| compound | space group | system | functional | remark | substitution energy [eV] |
|---|---|---|---|---|---|
| ordered Sn₀.₅Ge₀.₂₅Si₀.₂₅ | P3m1 | Ga-for-Si substitution (next to 1 Ge and 3 Sn), on 1 of 8 sublattice sites | LDA | doubtful | -0.25 |
| Sn3SiO8 | Cmmm | Cl substituting for O (next to 1 Si and 2 Sn), 1 in 16 | PBE | - | 3.61 |
| ScCu₂GaO₄ | P-3m1 | Hg-for-Ga substitution, on 1 of 4 sublattice sites | RPBE | doubtful: it includes the strain energy of another functional's geometry | 3.42 |
| Ge₂SiN₄ | Cc | In-for-Ge substitution (site 1 of 2), on 1 of 8 sublattice sites | PET-OMat-S (machine-learned potential) | - | 2.15 |